Simulation summary

formula, symmetry, system, functional, remark, result
the gas-phase dissociative electron attachment e⁻ + AsMe2(NEtMe) → AsMe(NEtMe)⁻ + CH3, -, -, ωB97M-V//ωB97X-D3(BJ), not checked against measurements, minimum energy thermochemically required for the reaction at 0 K 1.91 eV
amorphous In-Zn oxide (In:Zn = 1:5), -, "O atom (of a hydroxyl; neighbours Zn at 1.94 Å (which has 4 O), In at 2.02 Å (4 O); H at 1.025 Å; 1.02 Å from the defect) at an O vacancy holding two H (charge +2; as one H on metal and a hydroxyl; the missing O was bonded to 2 In and 2 Zn; nearest metals Zn at 1.9 Å, Zn at 1.9 Å, In at 2.6 Å, In at 2.9 Å and Zn at 3.3 Å)", DFT-r2SCAN, such values missed their lab check; a learned potential made the glass, oxygen-17 quadrupolar coupling C_Q 7.09 MHz; asymmetry parameter of the nuclear quadrupole interaction 0.27
cubic NiSi2, Fm-3m, "vacancy-assisted Sb migration, on Si's site, paired with a vacancy of Si", PBEsol on r²SCAN geometries, not checked against measurements; an upper bound; activation energies built on it missed their lab check, "migration energy for three-dimensional diffusion 1.43 eV; highest transition-state energy among the impurity hops, referenced to the ground-state impurity–vacancy complex 0.97 eV"
"Ti(CH3CH(CH3)O)4 on Ti5Si3 (0001), Si/Ti-terminated", -, -, rev-vdW-DF2, this method missed its lab check, "E_ads (negative if bound) -3.74 eV; ΔE_form (ref. Ti(s), CH4(g), H2O(g), H2(g)) 0.50 eV"
single W adatom on Cu(100) with 0.25 ML Zn substituted into the top layer, -, -, RPBE, "not checked against measurements; the adatom is metastable, as it's lower once it enters or rearranges the surface; functionals disagree on its spin; the added element's arrangement is assumed", lowest-barrier direction's hop activation energy 0.738 eV; activation barrier for atomic exchange between the adatom and the surface layer 0.375 eV
monoclinic HfO2, P21/c, "interstitial Rh, charge 0, spin 1/2, about C1 symmetry, nucleus: O with 3 Hf at 2.10 to 2.14 Å and 1 Rh at 2.22 Å, 2.22 Å from the atom with the most spin", r²SCAN on HSE06 geometries, this charge is never the stable one, N↑ − N↓ in the atom's Voronoi cell 0.060 electrons
an In dangling bond (backed by two As and two O) near the interface of Al2O3 on In-terminated InAs(001), -, "1.0 Å into the InAs from interface 1, the upper cation-terminated (001) face of InAs against Al2O3, total charge 0, reaction: In• + HF → In-F + H", LC-ωPBE, "one path at one site in one model; the released atom ends up bonded, not free; an end point may not be fully relaxed; may include a change elsewhere in the stack; a carrier stays in the bands, so the reacting atoms have another charge; not checked against measurements", reverse reaction barrier 0.48 eV
"Sn(NMe2)4 adsorbed on bare θ-TaN(0001), ending in Ta", -, "coverage 1.12 per nm², reacted: split into SnC6H16N3 (on Ta), C2H5N (on Ta) and 3 × H (on Ta), 1 Sn-N and 3 C-H bonds opened", vdW-DF2, "the same calculation in r2SCAN+rVV10 missed its lab check; the surface is metastable, as it has a lower form; other products may be lower", reactive adsorption energy from the gas (negative if exothermic) -6.23 eV
Ga DB backed by three N atoms near the interface of SiO2 with the polar faces of Al0.25Ga0.75N, -, "0.6 Å into the Al0.25Ga0.75N from interface 1, the metal face, (0001), of Al0.25Ga0.75N against SiO2, total charge 0, reaction: among the atoms of Ga• + H2O, a step that breaks Ga-O and O-H and forms Al-O, Ga-H, Ga-O and Ga-O", r²SCAN+rVV10, one path at one site in one model; a more direct path may be much lower; may include a change elsewhere in the stack; the reactants have a lower arrangement; not checked against measurements, forward reaction barrier 1.56 eV
4H-SiC, P63mc, "vanadium (V, which isn't a vacancy) on Si's site next to interstitial H, on the hexagonal site of Si, net spin 2 μB at charge 0 and 1 μB at charge -1, in a metastable form at charge 0", DFT-r2SCAN, a lower electronic state was found; such values missed their lab check, "Franck–Condon shift d_FC in charge state 0, from the geometry of charge state -1 1.34 eV"
GaAs (F-43m) with Zr on 1.56% of the Ga sites (3.4×10²⁰ cm⁻³), -, "periodic array of neutral dopants, at the undoped r2SCAN lattice, no spin-orbit coupling", DFT-r2SCAN, "the same calculation in HSE06 missed its lab check; dopant states pin the Fermi level, so the carrier count is an estimate", calculated ΔE_g on doping (host-like band edges) 0.072 eV
(101) surface of α-cristobalite SiO2 with 4.9 Q³ silanols/nm², -, "band of the C-C stretch of CH bonded to two C and Ru (mixed with the bend of CH bonded to two C and Ru; scissor of CH2 bonded to C and Ru; one mode per cell) at the reacting site after the step O-H* + Ru(EtCp)(dmpd) → O-Ru(dmpd)* + EtCpH (dmpd = 2,4-dimethylpentadienyl), 1.6 nm² cell", rev-vdW-DF2, not checked against measurements; the product may have lower forms, IR intensity per cell with the field normal to the surface 0.1 km/mol
gaseous MoCl2(NCMe)2⁻, -, "doublet, rearranged, anion of: bis(acetonitrile)dichloromolybdenum", ωB97X-D3(BJ), -, Hirshfeld charge of the molybdenum atom 0.55 e; Hirshfeld charge per Cl atom -0.35 e; Hirshfeld spin on Mo 0.81; per-atom Cl Hirshfeld spin population 0.07
ordered Hf0.5Zr0.5O2, Pc, "O_i defect, net spin 0 μB at charge +2 and 1 μB at charge +1, in a metastable form at charge +2", DD-r²SCAN, one charge is never the lowest (negative U); such values missed their lab check, vertical photoluminescence energy for electron capture at charge +2 1.40 eV
Hf–O bond cleavage in Hf(OH)F2-OHf(OH)3 (a cluster model of HfO2) by H3PO4 in aqueous solution, -, "3 further explicit waters, etchant at 1 mol/L, an alternative to the lowest path found, a path on which the metal first binds the new group", r²SCAN-D4/SMD//B3LYP-D4, "this method missed its lab check; the metal has fewer neighbors than in many solids, so may react far more easily than its film; the metal may hold too few waters; ωB97M-V's barriers on metals are below measured ones; forms with a further bridge, which can be much lower, were left out", Δ‡G at 25 °C (greatest increase from the reactants or any preceding local minimum) 56.3 kJ mol⁻¹
transition state of the gas-phase ligand exchange Rh(acac)(cod) + SiCl4 → Rh(cod)Cl + SiCl3OC(CH3)(CHC(CH3)(O)), -, "singlet path, step 1 of 2; acac: acetylacetonate, cod: 1,5-cyclooctadiene", ωB97X-D3(BJ), -, Rh–O distance (bond broken in the reaction) 2.10 Å; Rh–O Mayer BO (bond cleaved in the reaction) 0.52; Si–Cl distance (bond broken in the reaction) 2.05 Å; Si–Cl Mayer BO (bond cleaved in the reaction) 1.12; r_Rh–Cl (bond formed during the reaction) 2.92 Å; Mayer bond order for the rhodium–chlorine bond established in the course of the reaction 0.15
α-Al2O3, R-3c, "La on Al's site next to Zr on Al's site, charge 0, spin 1/2, about C3 symmetry, nucleus: Al with 6 O at 1.83 to 2.00 Å, 2.89 Å from the atom with the most spin, mean of 3 alike", DFT-HSE06, the isotropic part lacks core polarization, smallest-magnitude principal value of the ²⁷Al hyperfine tensor 3.81 MHz; intermediate-magnitude principal component of A(²⁷Al) 3.95 MHz; aluminum-27 A-tensor principal value with the largest magnitude 5.34 MHz
β-Ga2O3, C2/m, "In on Ga's site next to In on Ga's site, charge 0, on the Ga site with 6 O at 1.94 to 2.07 Å, atom: O with 2 Ga at 1.86 to 2.06 Å and 2 In at 2.16 to 2.20 Å, 2.2 Å from the defect", HSE06 ΔSCF on r²SCAN geometries, such values missed their lab check, O 1s XPS chemical shift vs. the equivalent site in the defect-free crystal -0.09 eV; O 1s XPS chemical shift vs. the mean of all oxygen sites in the defect-free crystal 0.01 eV
tetragonal TiAlN2, I4_1/amd, "Ga_Al defect, an ordered alloy", DFT-r2SCAN, -, net Bader charge of gallium 1.77 e; Ga magnetic moment 0 μ_B; relaxation volume 2.4 Å³; shortest Ga-N interatomic distance 2.01 Å
amorphous indium gallium zinc oxide with an atomic ratio of In:Ga:Zn = 4:1:1, -, "O atom (bonded to 3 In and 1 Zn at 2.06 to 2.29 Å), defect-free, quenched sample 7", HSE06 on r²SCAN geometries, "such values missed their lab check; a learned potential made the glass; the sign means little, as η is near 1", oxygen-17 quadrupolar coupling C_Q -2.80 MHz
second intermediate (Int2) in aqueous OH⁻ cleavage of the Si-Si bond in the SiH2(SiH3)-SiH3 silicon cluster model, -, "1 further explicit water, etchant at 1 mol/L, associative path; at this point: with the bond broken and a new group on the center", ωB97M-V/SMD//B3LYP-D4, -, Si(central)–Si(leaving) Wiberg index 0.03; IAO-derived charge of the silicon center 0.84 e; net atomic charge of the leaving Si from IAO population analysis -0.25 e; WBI of the newly formed Si–O bond 0.76
amorphous In-Ga-Zn oxide (In:Ga:Zn = 1:4:1), -, "O atom (neighbours Ga at 1.87 Å (which has 4 O), In at 2.11 Å (5 O), In at 2.22 Å (5 O); 2.62 Å from the defect) at an O vacancy holding one H (charge +1; as H on metal; the missing O was bonded to 1 In and 2 Ga; nearest metals Ga at 1.8 Å, Ga at 1.9 Å, In at 2.4 Å, Ga at 3.2 Å and Ga at 3.5 Å)", HSE06 on r²SCAN geometries, "such values missed their lab check; a learned potential made the glass; the sign means little, as η is near 1", oxygen-17 quadrupolar coupling C_Q 5.81 MHz; asymmetry parameter of the nuclear quadrupole interaction 0.90
MgO, -, "Co_Mg defect, net spin 3 μB at charge 0 and 2 μB at charge -1", DFT-HSE06, such energies were too low in their lab check, vertical photoluminescence energy for electron capture at charge 0 0.26 eV; vertical photoionization energy for electron emission from charge state -1 2.69 eV; classical (Franck-Condon) emission energy for radiative hole capture at charge -1 3.85 eV; vertical optical transition energy for hole ionization at q = 0 6.28 eV
"*Zr(CH3)F3 + *H → *ZrF3 + *CH4 on ZrAl3(110) (D0₂₃, Al-terminated)", -, -, r²SCAN+rVV10//rev-vdW-DF2, this method puts whole depositions too far uphill, "surface reaction energy ΔE, each adsorbate in its own cell 0.59 eV"
layer of adsorbed CH3O on the Al/Cu-terminated (101) facet of θ-CuAl2, -, 1.41 nm² cell, optB88-vdW//rev-vdW-DF2, not checked against measurements, "adlayer energy of formation normalized per adsorbate, 0.7 adsorbates per nm², reference gases CH4, H2O and H2 -0.28 eV; adlayer energy of formation normalized per adsorbate, 7.1 adsorbates per nm², reference gases CH4, H2O and H2 -0.31 eV"
reaction TiCpCl2* → TiCpCl* + Cl* on Si-terminated TiSi(210) (axes b < c < a), -, -, harmonic transition-state theory on r²SCAN+rVV10//rev-vdW-DF2, the same calculation in rev-vdW-DF2 missed its lab check on barriers, "log10(k_f/s⁻¹) at 200 °C 8.4; log10(k_f/s⁻¹) at 300 °C 9.2; log10(k_f/s⁻¹) at 400 °C 9.8; log₁₀(k_−1/s⁻¹), reverse step, per site with θ = 1 for each reacting adsorbate, T = 300 °C 11.5"
amorphous In-Zn-O with In:Zn = 5:1, -, "O atom (bonded to 4 In; 2.92 Å from the defect) at an O vacancy (charge +2; the missing O was bonded to 3 In; nearest metals In at 1.9 Å, In at 2.1 Å, In at 3.0 Å, In at 3.6 Å and In at 3.7 Å)", DFT-r2SCAN, such values missed their lab check; a learned potential made the glass; includes a lasting rearrangement of the glass, oxygen-17 quadrupolar coupling C_Q 1.84 MHz; asymmetry parameter of the nuclear quadrupole interaction 0.22
rhombohedral LaAlO3, R-3c, "K_i defect, in the lowest form on its migration path", DFT-HSE06, "rough, as the host's stress is far from linear; a rival form or path lies close; not checked against measurements", "min eig(P_ij), elastic dipole tensor, q = +1, E_F − E_VBM = 0 (positive for expansion) 26.2 eV; elastic dipole tensor, middle principal component, q = +1, E_F at VBM, positive if the defect expands the lattice 30.0 eV; maximum principal elastic dipole, charge +1, E_F − E_VBM = 0 (positive for expansion) 43.7 eV"
cubic ordered Ga0.875Al0.125As, F-43m, "W_Ga defect, an ordered alloy, on the 4a site with 4 As neighbours at a mean 2.46 Å, with the pure elements as reservoirs", DFT-HSE06, a hybrid suits this metal reservoir poorly; not checked against measurements, "midgap formation energy 3.56 eV; q minimizing the formation energy E_f(q) at E_F = E_g/2 above the VBM 1 e; E_f(q = +1, E_F = E_VBM) 2.81 eV; E_f(q = 0, E_F = E_VBM) 3.74 eV; E_f(q = -1, E_F = E_VBM) 5.17 eV"
otherwise Cl-covered Si(001)-2×1, -, "reaction InCl3(g) → InCl2* + Cl* (dissociative adsorption) at the two atoms of one dimer (bare Si and bare Si), 2.36 nm² cell", HSE06-D3(BJ)//r²SCAN+rVV10 with a ωB97M-V cluster correction, not checked against measurements, "reaction energy ΔE, separated reactants → product -3.00 eV"
Ru(0001)-(2×2) with 0.25 ML of O in hcp sites, -, "C atom (bonded to 3 H and C; one of 3 alike) of intact adsorbed tBuOH, coverage 0.99 per nm²", r²SCAN ΔSCF on r²SCAN+rVV10 geometries, not checked against measurements; the hole is probably overscreened in this small cell, "core-level C 1s binding-energy shift (relative to C bonded to 3 H and C in gaseous tBuOH, after adding the adsorbate-free surface's work function) -0.46 eV"
CuAu-I ordered In0.5Ga0.5As, P-4m2, "Re_Ga defect, In and Ga in alternate (001) planes (the real alloy is mostly random), charge 0, atom: Ga with 4 As at 2.48 to 2.51 Å, 4.1 Å from the defect", PBEsol ΔSCF on r²SCAN geometries, "such values missed their lab check, which had only other elements; one k-point can split like atoms by about 0.3 eV", Ga 2p core-level shift relative to the perfect crystal -0.15 eV